When a nitrogen substitutional on oxygen ($\mathrm{N_{O}}$) (next to 1 Ti and 2 V) in ordered Hf$_{0.5}$Ti$_{0.5}$VO$_4$ (No. 71) (12.5% N) is calculated with r2SCAN, the electronic density of states near the Fermi level (within about 0.4 eV) is 0.101 states/eV per atom, the near-E$_F$ spin polarization is 76.01 %, the net spin magnetization integrated over the cell is 1 μB and the maximum local spin moment is 0.929 μB.
We ran PBE on a vanadium substitutional on hafnium (site 4 of 5) in NbHf$_5$CN$_5$ (No. 156) (1 in 15) and found that its electronic density of states near the Fermi level (within about 0.4 eV) is 0.316 states/eV per atom.
We ran LDA on a (100)-oriented ordered ZnS$_{0.6}$Se$_{0.2}$Te$_{0.2}$ surface (No. 44) (5.9 Å film) and found that its CBM depth below vacuum is 3.86 eV.
We ran PBE on a (100)-oriented Ni$_2$Fe surface (No. 139) (3.8 Å film) and found that its work function is 4.31 eV.
When a (100)-oriented rutile VO$_2$ surface (4.5 Å film) is calculated with RPBE (remark: doubtful: it includes the strain energy of another functional's geometry), the E$_{surf}$ is 0.42 J/m².
We ran HSE06@PBE on hexagonal CdSe and found that its computed electronic band gap is 1.45 eV. When CdSe (P63mc) is measured, the band gap is 1.7 eV (300 K).
When a (001)-oriented MoO$_2$ surface (No. 227) (8.1 Å film) is calculated with r2SCAN, the average nearest-neighbor distance is 1.945 Å, the distance between the top and bottom atomic planes of the slab is 7.062 Å and the separation of the closest pair of atoms is 1.828 Å.
We ran PBEsol on Ag$_3$LiCl$_4$ (No. 221) and found that its average volume per atom is 19.7 A^3/atom.
We ran PBE on a mercury substitutional on aluminum (HgAl) (site 1 of 2) in ordered In$_{0.375}$Ga$_{0.375}$Al$_{0.25}$N (No. 8) (1 in 4) and found that its maximum local spin moment is 0.192 μB.
When CuCo$_9$ (No. 38) is calculated with PBE, the average volume per atom is 11.0 A^3/atom.
When a bismuth substitutional on tin (BiSn) (6-fold site) in Sn$_3$Pt$_2$ (No. 194) (16.7% Bi) is calculated with PBEsol (remark: doubtful), the electronic density of states near the Fermi level (within about 0.4 eV) is 0.391 states/eV per atom.
We ran PBEsol on a (100)-oriented ordered RuGe$_{0.5}$Si$_{0.5}$ surface (No. 4) (14.3 Å film) and found that its work function is 4.66 eV.
When a neutral H interstitial in W4MoS10 (Cm) (30-atom cell, from the pure elements) is calculated with rVV10, the E$_f$ is 1.79 eV.
When neutral antisite selenium on the tellurium sublattice (SeTe) (site 2 of 2) in ordered TlSe$_{0.125}$S$_{0.5}$Te$_{0.375}$ (No. 35) (32-atom cell, from the pure elements) is calculated with LDA (remark: doubtful: it includes the strain energy of another functional's geometry), the E$_f$ is -0.11 eV.
We ran PBEsol on an iodine substitutional on tellurium (ITe) (site 6 of 6) in Zn$_5$MgTe$_6$ (No. 1) (1 in 12) and found that its a-axis lattice constant is 4.405 Å, its b-axis length is 7.090 Å, its c lattice constant is 11.47 Å, its average nearest-neighbor distance at the 4-coordinate dopant site is 2.908 Å and its relative change in mean atomic volume is 1.670 %.
We ran r2SCAN on the (110) surface of zinc-blende CdS (F-43m) (18.7 Å film) (remark: doubtful: it includes the strain energy of another functional's geometry) and found that its E$_{surf}$ is 0.46 J/m².
When a (001)-oriented rock-salt LaAs surface (No. 225) (12.2 Å film) is calculated with r2SCAN, the E$_{surf}$ is 0.63 J/m².
We ran PBEsol on CdCuAg (No. 74) and found that its electronic density of states near the Fermi level (within about 0.4 eV) is 0.343 states/eV per atom.
When 4H-SiC is calculated with LAK, the computed direct band gap is 4.253 eV. In experiments on SiC (3C, F-43m), the smallest direct gap is 6.0 eV (298 K).
We ran LDA on a (11$\bar{2}$0)-oriented CoScTeSe surface (No. 156) (7.4 Å film) and found that its E$_{surf}$ is 1.06 J/m².
When a sheet of BiSbTe$_3$ is calculated with PBE+D3(BJ), the CBM depth below vacuum is 4.40 eV.
When a (001)-oriented Cu$_5$Co surface (No. 10) (18.5 Å film) is calculated with PBEsol, the average nearest-neighbor distance is 2.473 Å, the distance between the top and bottom atomic planes of the slab is 16.43 Å and the separation of the closest pair of atoms is 2.473 Å.
We ran vdW-DF-C09 on a (11$\bar{2}$0)-oriented ordered Sc$_{0.5}$Al$_{0.5}$N surface (No. 156) (5.0 Å film) (remark: doubtful: it includes the strain energy of another functional's geometry) and found that its E$_{surf}$ is 2.02 J/m².
We ran GFN1-xTB (tight binding) on Be$_6$Te$_5$Se (No. 8) and found that its transverse elastic wave velocity in the polycrystal is 3.399 km s⁻¹ and its θ$_D$^el is 407.7 K.